Computed values

| crystal | system | method | remark | Gibbs energy rise at 25 °C (between the two points that set ωB97M-V's barrier) [kJ/mol] |
|---|---|---|---|---|
| the aqueous cleavage of the Si-Ge bond of SiH(GeH3)(SiH3)-GeH3 (a cluster model of SiGe) by HF2⁻ | 3 further explicit waters, etchant at 1 mol/L, associative path | B3LYP-D4/C-PCM | this method missed its lab check; ωB97M-V's barriers for Ge and SiGe are far above those from measured etch rates | 115.8 |
| bond-cleaving attack of water, assisted by F⁻, on the Si–N bond of the Si3N4 cluster model SiF3-N(SiH3)2 in the aqueous phase | associative pathway, 3 additional explicit waters, etchant concentration 1 mol/L | B3LYP-D4/C-PCM | this method missed its lab check; ωB97M-V's Si-N barriers are far below those from measured etch rates | 55.0 |
| Ge-Si hydrolysis aided by F⁻ (aqueous, SiGe modeled as the cluster GeH2(SiH3)-SiH3) | 3 extra explicit H2O, [etchant] = 1 M, direct route, no adduct | B3LYP-D4/C-PCM | this method missed its lab check; rough, as its top isn't a saddle; ωB97M-V's barriers for Ge and SiGe are far above those from measured etch rates | 183.2 |
| the aqueous cleavage of the Ge-Ge bond of GeH2(GeH3)-GeH3 (a cluster model of germanium) by HF with H3O⁺ | 3 further explicit waters, etchant at 1 mol/L, its parts already together, direct path with no adduct | B3LYP-D4/C-PCM | this method missed its lab check; ωB97M-V's barriers for Ge and SiGe are far above those from measured etch rates | 182.3 |
| aqueous cleavage of the Si-O bond of Si(OH)2-O in the ring Si(OH)2O(SiH2O)4 (a cluster model of SiO2) by water | in neat water with 3 additional explicit waters, associative route | B3LYP-D4/C-PCM | this method missed its lab check | 85.2 |
| the aqueous cleavage of the Si-Ge bond of Si(GeH3)(OH)2-GeH3 (a cluster model of SiGe) by water (helped by H3PO4) | 3 further explicit waters, etchant at 1 mol/L, associative path | B3LYP-D4/C-PCM | this method missed its lab check; ωB97M-V's barriers for Ge and SiGe are far above those from measured etch rates | 87.5 |
| breaking of the germanium–germanium bond in GeH2(GeH3)-GeH3 (a molecular model of germanium) by the HF2⁻ anion with the NH4⁺ cation in water | direct mechanism with no adduct intermediate, 3 additional explicit waters, preformed etchant complex at 1 mol/L | B3LYP-D4/C-PCM | this method missed its lab check; ωB97M-V's barriers for Ge and SiGe are far above those from measured etch rates | 162.3 |
| cleavage of the Ge–H bond in the germanium cluster model GeH(GeH3)2–H by HCl in aqueous solution | direct mechanism with no adduct intermediate, 3 additional explicit waters, preformed etchant complex at 1 mol/L | B3LYP-D4/C-PCM | this method missed its lab check; ωB97M-V's barriers for Ge and SiGe are far above those from measured etch rates | 114.6 |
| Si–H bond scission by NH2O⁻(aq) in the Si(OSiH3)3–H cluster representing the native oxide of Si | associative pathway, 3 additional explicit waters, etchant concentration 1 mol/L | B3LYP-D4/C-PCM | this method missed its lab check | 66.8 |
| Si-Si bond oxidation by H2O2 in water (silicon cluster model SiH2(OH)-SiH(SiH3)2) | 1 M etchant, +3 explicit H2O, multi-step oxidation | B3LYP-D4/C-PCM | this method missed its lab check | 81.0 |
| aqueous cleavage of the Si-Si bond of SiH2(OH)-SiH2BH3⁻ (a cluster model of boron-doped silicon) by HF | associative pathway, 3 additional explicit waters, etchant concentration 1 mol/L | B3LYP-D4/C-PCM | this method missed its lab check | 152.1 |
| aqueous Si–O hydrolysis (cluster: Si(OSiH3)(OH)2-OSiH3, model for: SiO2, reagent: H2O, assisting species: H3PO4) | associative pathway, 3 additional explicit waters, etchant concentration 1 mol/L | B3LYP-D4/C-PCM | this method missed its lab check | 86.6 |